{"compound": "AgNiS4", "space_group": "P2/c", "method": "hybrid DFT (HSE06)", "mean density of states in a window of roughly ±0.4 eV centred on EF [states/eV per atom]": 0.471}
{"compound": "AgMoZr6(100) surface", "space_group": "C2/m", "system": "7.0 Å thick film", "method": "r2SCAN+SOC", "work function Φ [eV]": 3.86}
{"compound": "Cu2GeTe3", "system": "(010) film, approximately 13 Å thick, with Se on the outermost Te sites", "method": "vdW-DF-C09", "work function Φ [eV]": 4.74}
{"compound": "CaNb2O6", "space_group": "C2/m", "method": "DFT (r2SCAN)", "average electron effective mass [m₀]": 1.22}
{"compound": "N5Ti2V2Zr", "space_group": "I4/mmm", "method": "r2SCAN+rVV10", "theoretical band gap Eg [eV]": 0.00}
{"compound": "AgAuCu12Ga2", "space_group": "Imm2", "method": "DFT (PBEsol)", "formation energy from the elements [eV atom⁻¹]": -0.05}
{"compound": "AsBa2GePd6(11-20) surface", "space_group": "R-3m", "system": "10.0 Å thick film", "method": "DFT (r2SCAN)", "surface energy per unit area [J m-2]": 0.91}
{"compound": "Al4NP3", "space_group": "Cm", "system": "substitutional tin impurity at the aluminum site (Sn_Al) (site 3 of 4), 1 of 16 replaced", "method": "PET-OMat-S (machine-learned potential)", "energy of substitution [eV]": 1.74}
{"compound": "Au6HfMg5", "space_group": "C2/m", "method": "MACE-MPA-0 (machine-learned potential)", "remark": "without LO-TO splitting", "ω_max(Γ) [cm⁻¹]": 237}
{"compound": "BaZn2Bi2", "space_group": "I4/mmm", "system": "(100) surface, 10.0 Å film", "method": "PET-OMat-S (machine-learned potential)", "surface energy per unit area [J m-2]": 0.26}
{"compound": "AuIn3Pd4", "space_group": "P4/mmm", "system": "neutral antisite gold on the indium sublattice (Au_In) (site 2 of 3), 32-atom host supercell, chemical potentials taken from the elemental phases", "method": "hybrid DFT (HSE06)", "remark": "doubtful: it includes the strain energy of another functional's geometry", "formation energy [eV]": 0.88}
{"compound": "CoSn2Ta6", "space_group": "P31m", "method": "HSEsol", "mean density of states in a window of roughly ±0.4 eV centred on EF [states/eV per atom]": 0.425}
{"compound": "MoTa3(100) surface", "space_group": "C2/m", "system": "4.6 Å thick film", "method": "DFT (PBEsol)", "surface energy per unit area [J m-2]": 2.81}
{"compound": "CoFeSi(010) surface", "space_group": "Pnma", "system": "7.4 Å thick film", "method": "DFT (PBEsol)", "magnetic moment [μB/atom]": 1.01}
{"compound": "AlCNbZr(11-20) surface", "space_group": "P-6m2", "system": "6.3 Å thick film", "method": "DFT (r2SCAN)", "mean distance to the closest neighbouring atom [Å]": 2.264, "height difference between the highest and lowest nuclei in the film [Å]": 5.018, "shortest nearest-neighbor distance [Å]": 2.033}
{"compound": "FeGaHfIr", "space_group": "F-43m", "method": "DFT (PBEsol)", "V/N [Å³ per atom]": 14.3}
{"compound": "ordered Sn0.4Ge0.6Se0.2Te0.8", "space_group": "R3m", "method": "DFT (PBEsol)", "lowest zone-center optical phonon frequency (negative if imaginary) [cm⁻¹]": 38.41}
{"compound": "In2RuY6", "space_group": "P31m", "system": "substitutional tin impurity at the indium site (Sn_In), 1 of 6 replaced", "method": "DFT (r2SCAN)", "mean density of states in a window of roughly ±0.4 eV centred on EF [states/eV per atom]": 0.986}
{"compound": "CuS2Y(11-20) surface", "space_group": "P3m1", "system": "7.7 Å thick film", "method": "vdW-DF-cx", "electron affinity [eV]": 2.81}
{"compound": "Zn2InAl2", "space_group": "I4/mmm", "system": "(100) surface, 9.9 Å film", "method": "PET-OMat-S (machine-learned potential)", "surface energy per unit area [J m-2]": 0.71}
{"compound": "As2Co2Zr(100) surface", "space_group": "P4/nmm", "system": "5.9 Å thick film", "method": "DFT (r2SCAN)", "remark": "doubtful: it includes the strain energy of another functional's geometry", "surface energy per unit area [J m-2]": 1.16}
{"compound": "LiS2Sb", "space_group": "R-3", "method": "hybrid DFT (HSE06)", "theoretical largest spacing between adjacent energy levels near the Fermi level [eV]": 1.870, "theoretical energy of the lowest unoccupied state relative to the highest occupied state [eV]": 1.870}
{"compound": "P2Rh2Sr", "space_group": "I4/mmm", "system": "substitutional arsenic impurity at the phosphorus site (As_P), 1 of 10 replaced", "method": "hybrid DFT (HSE06)", "remark": "doubtful: it includes the strain energy of another functional's geometry", "energy of substitution [eV]": 0.30}
{"compound": "In2TaTi(110) surface", "space_group": "P4/mmm", "system": "8.3 Å thick film", "method": "DFT (PBEsol)", "surface energy per unit area [J m-2]": 1.47}
{"compound": "N2TeU2(101) surface", "space_group": "I4/mmm", "system": "11.0 Å thick film", "method": "DFT (r2SCAN)", "work function Φ [eV]": 2.27}
{"compound": "Sc4PdAg3", "space_group": "P4/mmm", "method": "PET-OMat-S (machine-learned potential)", "formation energy from the elements [eV atom⁻¹]": -0.44}
{"compound": "GaMg3", "space_group": "R-3m", "method": "MS-B86bl", "mean density of states in a window of roughly ±0.4 eV centred on EF [states/eV per atom]": 0.367}
{"compound": "Pd7Al", "space_group": "Fm-3m", "system": "neutral Pd-on-Al antisite, 32-atom cell", "method": "mBEEF", "mean density of states in a window of roughly ±0.4 eV centred on EF [states/eV per atom]": 1.227}
{"compound": "LiMnIrO6", "space_group": "P312", "system": "(11-20) surface, 5.0 Å film", "method": "DFT (r2SCAN)", "surface energy per unit area [J m-2]": 0.80}
{"compound": "Ag4Mg6Y", "space_group": "P-6m2", "system": "neutral vacant silver site (Va_Ag) (9-fold site), 33-atom host supercell, chemical potentials taken from the elemental phases", "method": "PET-MAD-S 1.6 (machine-learned potential)", "formation energy [eV]": 0.66}
{"compound": "CrMnSiV", "space_group": "F-43m", "method": "DFT (PBEsol)", "mean density of states in a window of roughly ±0.2 eV centred on EF [states/eV per atom]": 0.884, "mean Fermi speed [10⁵ m/s]": 2.174, "electron spin polarization in an energy window around EF [%]": -47.46, "arithmetic mean of the Voigt and Reuss shear moduli [GPa]": 114.0, "E_VRH [GPa]": 291.9, "C11 [GPa]": 331.1}
{"compound": "ordered LaCuAs0.5P0.5", "space_group": "C2/m", "method": "vdW-DF-cx", "mean density of states in a window of roughly ±0.4 eV centred on EF [states/eV per atom]": 0.614}